r2SCAN gives ordered RuGe₀.₂₅Si₀.₇₅ (R3, #146) (+3% biaxial strain parallel to (0001)) an energy relative to the unstrained cell of 30.67 meV/atom and a mean in-plane stress, positive in tension of 11.77 GPa. LDA predicts that Na2CaSe2 (Ibam) has a theoretical smallest direct gap of 2.006 eV.